Computed values

the Bethe-Salpeter equation (on r2SCAN's bands) gives CH3NH3Na2InSi(BF4)2F6 in R3m (gap: G0W0) a BSE-calculated electron–hole binding energy of the lowest-lying spin-singlet exciton of 1.997 eV, a first bright exciton energy above S1 of 0.000 meV, an energy difference ΔE between the first non-dark singlet state and the lowest singlet state of 0.000 meV, a total oscillator strength per unit volume of the lowest-energy bright exciton of 4.24 per nm³, a polarization-maximized oscillator strength of the lowest bright excitonic transition of 6.4 per nm³ and a singlet–triplet energy gap ΔEST of 2161.8 meV.
the Bethe-Salpeter equation (on r2SCAN's bands) gives Sr2HfTiO6 in I4/m a BSE-calculated electron–hole binding energy of the lowest-lying spin-singlet exciton of 0.708 eV, a first bright exciton energy above S1 of 379 meV, an energy difference ΔE between the first non-dark singlet state and the lowest singlet state of 368 meV, a total oscillator strength per unit volume of the lowest-energy bright exciton of 1.16 per nm³, a polarization-maximized oscillator strength of the lowest bright excitonic transition of 3.5 per nm³ and a singlet–triplet energy gap ΔEST of 91.6 meV.
the Bethe-Salpeter equation (on r2SCAN's bands) predicts that Sr3NiO4 in Pnma has a BSE-calculated electron–hole binding energy of the lowest-lying spin-singlet exciton of 1.701 eV, a first bright exciton energy above S1 of 1273 meV, an energy difference ΔE between the first non-dark singlet state and the lowest singlet state of 1107 meV, a total oscillator strength per unit volume of the lowest-energy bright exciton of 0.12 per nm³, a polarization-maximized oscillator strength of the lowest bright excitonic transition of 0.4 per nm³ and a singlet–triplet energy gap ΔEST of 746.3 meV.
the Bethe-Salpeter equation (on r2SCAN's bands) predicts that C10H17 in P-1 has a BSE-calculated electron–hole binding energy of the lowest-lying spin-singlet exciton of 1.042 eV, a singlet–triplet energy gap ΔEST of 2051.7 meV and an energy difference ΔE between the first non-dark singlet state and the lowest singlet state of 109 meV.
the Bethe-Salpeter equation (on r2SCAN's bands) gives KIn4(PF6)4Br in I4 (gap: G0W0) a BSE-calculated electron–hole binding energy of the lowest-lying spin-singlet exciton of 1.576 eV, a first bright exciton energy above S1 of 0.000 meV, an energy difference ΔE between the first non-dark singlet state and the lowest singlet state of 0.000 meV, a total oscillator strength per unit volume of the lowest-energy bright exciton of 2.71 per nm³, a polarization-maximized oscillator strength of the lowest bright excitonic transition of 8.1 per nm³ and a singlet–triplet energy gap ΔEST of 1220.6 meV.
the Bethe-Salpeter equation (on r2SCAN's bands) gives VSbO4 in P21/m a BSE-calculated electron–hole binding energy of the lowest-lying spin-singlet exciton of 0.610 eV, a first bright exciton energy above S1 of 0.000 meV, an energy difference ΔE between the first non-dark singlet state and the lowest singlet state of 0.000 meV, a total oscillator strength per unit volume of the lowest-energy bright exciton of 0.66 per nm³, a polarization-maximized oscillator strength of the lowest bright excitonic transition of 2.0 per nm³ and a singlet–triplet energy gap ΔEST of 132.0 meV.
the Bethe-Salpeter equation (on r2SCAN's bands) gives Mg2(NO3)(OH)3 in P21 a BSE-calculated electron–hole binding energy of the lowest-lying spin-singlet exciton of 4.210 eV, a first bright exciton energy above S1 of 2720 meV, an energy difference ΔE between the first non-dark singlet state and the lowest singlet state of 2720 meV and a singlet–triplet energy gap ΔEST of 462.2 meV.
the Bethe-Salpeter equation (on r2SCAN's bands) predicts that Na3Au2InO4 in I222 (gap: G0W0) has a BSE-calculated electron–hole binding energy of the lowest-lying spin-singlet exciton of 0.403 eV, an energy difference ΔE between the first non-dark singlet state and the lowest singlet state of 0.000 meV and a singlet–triplet energy gap ΔEST of 146.0 meV.
the Bethe-Salpeter equation (on r2SCAN's bands) predicts that GeSe2 in I41/a has a BSE-calculated electron–hole binding energy of the lowest-lying spin-singlet exciton of 0.323 eV, a first bright exciton energy above S1 of 273 meV, an energy difference ΔE between the first non-dark singlet state and the lowest singlet state of 81 meV and a singlet–triplet energy gap ΔEST of 155.6 meV.
the Bethe-Salpeter equation (on r2SCAN's bands) gives (S4)(S6)(As4O6)2 in Cm a BSE-calculated electron–hole binding energy of the lowest-lying spin-singlet exciton of 1.298 eV, a first bright exciton energy above S1 of 386 meV, an energy difference ΔE between the first non-dark singlet state and the lowest singlet state of 386 meV, a total oscillator strength per unit volume of the lowest-energy bright exciton of 0.31 per nm³, a polarization-maximized oscillator strength of the lowest bright excitonic transition of 0.9 per nm³ and a singlet–triplet energy gap ΔEST of 1067.9 meV.
the Bethe-Salpeter equation (on r2SCAN's bands) predicts that CaMg(O2)2 in R-3 (gap: G0W0) has a BSE-calculated electron–hole binding energy of the lowest-lying spin-singlet exciton of 2.397 eV, a first bright exciton energy above S1 of 1646 meV, an energy difference ΔE between the first non-dark singlet state and the lowest singlet state of 17 meV, a total oscillator strength per unit volume of the lowest-energy bright exciton of 0.40 per nm³, a polarization-maximized oscillator strength of the lowest bright excitonic transition of 0.6 per nm³ and a singlet–triplet energy gap ΔEST of 1093.5 meV.
the Bethe-Salpeter equation (on r2SCAN's bands) predicts that RhTa9O24 in P1 has a BSE-calculated electron–hole binding energy of the lowest-lying spin-singlet exciton of 1.335 eV, an energy difference ΔE between the first non-dark singlet state and the lowest singlet state of 931 meV and a singlet–triplet energy gap ΔEST of 445.3 meV.